ZrIrSn (P-62c), r2SCAN structure; r²SCAN + Boltzmann transport with a constant mean free path (remark: this method missed its lab check; so anisotropic that a polycrystal's value can lie far from the mean); ordinary weak-field Hall coefficient at 295 K (negative if electron-like) (field along a): -9.94 ×10⁻¹⁰ m³/C; ordinary weak-field Hall coefficient at 295 K (negative if electron-like) (field along c): -18.1 ×10⁻¹⁰ m³/C; ordinary weak-field Hall coefficient at 295 K (negative if electron-like) (averaged over directions): -12.7 ×10⁻¹⁰ m³/C
Pt3Ge2 (#63), r2SCAN structure, axes a < c < b; HSE06 + Boltzmann transport with a constant relaxation time (remark: the same calculation in r2SCAN missed its lab check on Hall coefficients for a constant mean free path; a component's sign depends on the scattering that is assumed); ordinary weak-field Hall coefficient at 295 K (negative if electron-like) (field along a): -0.838 ×10⁻¹⁰ m³/C; ordinary weak-field Hall coefficient at 295 K (negative if electron-like) (field along b): -1.85 ×10⁻¹⁰ m³/C; ordinary weak-field Hall coefficient at 295 K (negative if electron-like) (field along c): -0.154 ×10⁻¹⁰ m³/C; ordinary weak-field Hall coefficient at 295 K (negative if electron-like) (averaged over directions): -0.947 ×10⁻¹⁰ m³/C
ScRu3C (#221), r2SCAN structure; PBEsol + Boltzmann transport with a constant mean free path (remark: the same calculation in r2SCAN missed its lab check); ordinary weak-field Hall coefficient at 295 K (negative if electron-like): 3.06 ×10⁻¹⁰ m³/C
SrNi3Ge2 (#194), r2SCAN structure; LAK + Boltzmann transport with a constant relaxation time (remark: the same calculation in r2SCAN missed its lab check on Hall coefficients for a constant mean free path; so anisotropic that a polycrystal's value can lie far from the mean); ordinary weak-field Hall coefficient at 295 K (negative if electron-like) (field along a): 2.37 ×10⁻¹⁰ m³/C; ordinary weak-field Hall coefficient at 295 K (negative if electron-like) (field along c): 1.28 ×10⁻¹⁰ m³/C; ordinary weak-field Hall coefficient at 295 K (negative if electron-like) (averaged over directions): 2.01 ×10⁻¹⁰ m³/C
La3Ni4Ga2 (#12), r2SCAN structure, axes b < c < a; r²SCAN + Boltzmann transport with a constant relaxation time (remark: this method missed its lab check on Hall coefficients for a constant mean free path); ordinary weak-field Hall coefficient at 295 K (negative if electron-like) (averaged over directions): 1.44 ×10⁻¹⁰ m³/C
LuAgSn (#189), r2SCAN structure; r²SCAN+SOC + Boltzmann transport with a constant relaxation time (remark: the same calculation in r2SCAN missed its lab check on Hall coefficients for a constant mean free path; so anisotropic that a polycrystal's value can lie far from the mean); ordinary weak-field Hall coefficient at 295 K (negative if electron-like) (field along a): -24.0 ×10⁻¹⁰ m³/C; ordinary weak-field Hall coefficient at 295 K (negative if electron-like) (field along c): 74.3 ×10⁻¹⁰ m³/C; ordinary weak-field Hall coefficient at 295 K (negative if electron-like) (averaged over directions): 8.81 ×10⁻¹⁰ m³/C
nickeline (nickel arsenide) (#194), r2SCAN structure; r²SCAN+SOC + Boltzmann transport with a constant relaxation time (remark: the same calculation in r2SCAN missed its lab check on Hall coefficients for a constant mean free path; the lattice has imaginary phonons at 295 K in one or more functionals; the mean Hall coefficient's sign depends on the scattering that is assumed); ordinary weak-field Hall coefficient at 295 K (negative if electron-like) (field along a): 0.633 ×10⁻¹⁰ m³/C; ordinary weak-field Hall coefficient at 295 K (negative if electron-like) (field along c): -0.618 ×10⁻¹⁰ m³/C; ordinary weak-field Hall coefficient at 295 K (negative if electron-like) (averaged over directions): 0.216 ×10⁻¹⁰ m³/C
Td-tantalum iridium telluride, r2SCAN structure, axes a < b < c; HSE06 + Boltzmann transport with a constant relaxation time (remark: the same calculation in r2SCAN missed its lab check on Hall coefficients for a constant mean free path; without dispersion, so weakly bound layers or chains may lie too far apart; its Fermi surface is small, so slight doping could change this greatly; this method found a gap on its coarse mesh, which may be false; a component's sign depends on the scattering that is assumed; so anisotropic that a polycrystal's value can lie far from the mean; numerically unsure, as it hardly conducts in one direction); ordinary weak-field Hall coefficient at 295 K (negative if electron-like) (field along a): 875 ×10⁻¹⁰ m³/C; ordinary weak-field Hall coefficient at 295 K (negative if electron-like) (field along b): 483 ×10⁻¹⁰ m³/C; ordinary weak-field Hall coefficient at 295 K (negative if electron-like) (field along c): 322 ×10⁻¹⁰ m³/C; ordinary weak-field Hall coefficient at 295 K (negative if electron-like) (averaged over directions): 560 ×10⁻¹⁰ m³/C
β-zirconium monosilicide (#63), r2SCAN structure, axes c < a < b; r²SCAN + Boltzmann transport with a constant mean free path (remark: this method missed its lab check; a component's sign depends on the scattering that is assumed); ordinary weak-field Hall coefficient at 295 K (negative if electron-like) (field along a): -12.1 ×10⁻¹⁰ m³/C; ordinary weak-field Hall coefficient at 295 K (negative if electron-like) (field along b): -0.194 ×10⁻¹⁰ m³/C; ordinary weak-field Hall coefficient at 295 K (negative if electron-like) (field along c): -18.0 ×10⁻¹⁰ m³/C; ordinary weak-field Hall coefficient at 295 K (negative if electron-like) (averaged over directions): -10.1 ×10⁻¹⁰ m³/C
YRhGa (Pnma), r2SCAN structure, axes b < a < c; HSE06 + Boltzmann transport with a constant mean free path (remark: the same calculation in r2SCAN missed its lab check; so anisotropic that a polycrystal's value can lie far from the mean); ordinary weak-field Hall coefficient at 295 K (negative if electron-like) (field along a): 5.56 ×10⁻¹⁰ m³/C; ordinary weak-field Hall coefficient at 295 K (negative if electron-like) (field along b): -11.6 ×10⁻¹⁰ m³/C; ordinary weak-field Hall coefficient at 295 K (negative if electron-like) (field along c): 3.31 ×10⁻¹⁰ m³/C; ordinary weak-field Hall coefficient at 295 K (negative if electron-like) (averaged over directions): -0.897 ×10⁻¹⁰ m³/C
Heusler ScPd2In, r2SCAN structure; LAK + Boltzmann transport with a constant mean free path (remark: the same calculation in r2SCAN missed its lab check; the lattice has imaginary phonons at 295 K in one or more functionals); ordinary weak-field Hall coefficient at 295 K (negative if electron-like): 0.990 ×10⁻¹⁰ m³/C
Lu5Sn3 (#193), r2SCAN structure; r²SCAN+SOC + Boltzmann transport with a constant relaxation time (remark: the same calculation in r2SCAN missed its lab check on Hall coefficients for a constant mean free path; may not be converged); ordinary weak-field Hall coefficient at 295 K (negative if electron-like) (field along a): -24.2 ×10⁻¹⁰ m³/C; ordinary weak-field Hall coefficient at 295 K (negative if electron-like) (field along c): -11.3 ×10⁻¹⁰ m³/C; ordinary weak-field Hall coefficient at 295 K (negative if electron-like) (averaged over directions): -19.9 ×10⁻¹⁰ m³/C